Simulation summary

According to RPBE//rev-vdW-DF2, the CH2C(CH2)NCCHN* → CH2C(CH2)NC* + HCN* step on the Ni-terminated (100) facet of δ-Ni2Si, indexed with b < a < c (remark: not checked against measurements) has a reaction energy at infinite separation of the adsorbed species of 0.19 eV.

At the HSE06 hybrid DFT level, wurtzite Al0.67Sc0.33N alloyed with Ca and Si at 8.33% and 8.33% of the cation sites, respectively (stress-free, one quasi-random Al24Sc16Si4Ca4N48 cell, single domain) (remark: not checked against measurements) shows a stiffness matrix element C11 of 277 GPa, a stiffness matrix element C12 of 140 GPa, a stiffness matrix element C13 of 125 GPa, a stiffness matrix element C33 of 193 GPa and a stiffness matrix element C44 of 93 GPa.

At the a collision-limit estimate on r²SCAN-D4//PBE0-D3(BJ) level, the gas-phase reaction WCp(CO)2(NO) → WCp(CO)(NO) + CO (remark: not checked against measurements; a ground state's spin is unsure) shows an upper bound on log10(k∞/s⁻¹) at 200 °C of -12.8, an upper bound on log10(k∞/s⁻¹) at 300 °C of -7.4 and an upper bound on log10(k∞/s⁻¹) at 400 °C of -3.6.

At the r2SCAN meta-GGA level, the Σ11 (441)/(-2-25)[1-10] asymmetric tilt grain boundary in diamond-cubic Si (remark: not checked against measurements) shows a separation work with plain, relaxed crystal surfaces as the final state of 2.72 J/m² and a bulk work of separation W_sep for the same planes as the GB of 3.45 J/m².

At the scalar-relativistic r²SCAN level, the Cs–Hf pair (neutral atoms, isolated) (lowest electronic state found, relative to the separate atoms) (remark: not checked against measurements) shows an interatomic potential at 0.9 Å of 479.6 eV, an interatomic potential at 1 Å of 310.0 eV and an interatomic potential at 1.1 Å of 204.5 eV.

According to optB88-vdW//rev-vdW-DF2, cyclo-CH2CH2CH2CH2CH2CH2_ads at the W(110) surface (remark: the same calculation in rev-vdW-DF2 missed its lab check) has an adsorption energy ΔE_ads (exothermic negative) of -0.72 eV and an energy of formation from CH4(g) and H2(g) of 3.11 eV.

At the transition-state theory on rev-vdW-DF2//r²SCAN+rVV10 level, MoO2Cl2 adsorbed on a full inhibitor layer of 1,2,4-triazole (bound by triazole + NH2* → C2H2N3* + NH3; 3.4 per nm²) on non-crystalline Si3N4 with 4.3 surface NH2 and 4.3 surface NH per square nanometer (1.16 nm² cell) (remark: not checked against measurements; one patch of a glass that a learned potential made; the slab has a lower form; with estimated vibrations) shows a kB T² d ln k_des/dT for molecular desorption at 400 °C of 1.08 eV, a log10 of the molecular desorption rate constant in s⁻¹ at 250 °C of 7.3, a log10 of the molecular desorption rate constant in s⁻¹ at 400 °C of 9.7 and a log10 of the molecular desorption rate constant in s⁻¹ at 550 °C of 11.1.

At the transition-state theory on rev-vdW-DF2//r²SCAN+rVV10 level, tetrakis(dimethylamido)hafnium adsorbed on a full inhibitor layer of 1-hexyne (bound by BuCCH → C6H9* + ½ H2; 6.3 per nm²), less one molecule per cell, on clean ruthenium (0001) surface (1.57 nm² cell, gas at 10 Pa) (remark: not checked against measurements; with estimated vibrations) shows a log10 of the equilibrium fractional coverage by the intact molecule at 250 °C, ignoring reactions of -11.2.